Simulation summary

## OH-terminated amorphous TiO₂ (4.1 OH nm⁻²), reaction O-[C6H11]* + Hf(NMe2)4 → O-Hf(NMe2)3* + [C6H11]NMe2 (Hf(NMe2)4 = tetrakis(dimethylamido)hafnium) at a full inhibitor layer of 3-hexyne (bound by hexyne + H* → C6H11*; 2.7 per nm²), less one molecule per cell,, 1.46 nm² surface unit cell, gas-phase pressure of 10 Pa
transition-state theory on rev-vdW-DF2//r2SCAN+rVV10 results
remark: not checked against measurements; one patch of a glass that a learned potential made; with estimated vibrations
base-10 logarithm of the unimolecular rate constant from the adsorbed state in s⁻¹ at 250 °C: 4.0

## gaseous MoF2Cl3, name: trichlorodifluoromolybdenum
B2GP-PLYP-D3(BJ)//ωB97X-D3(BJ) results
remark: not checked against measurements
ionization energy without geometry relaxation: 9.38 eV
AIE: 9.12 eV
EA_v: 3.38 eV
AEA: 3.84 eV
vertical photodetachment energy of the anion: 4.11 eV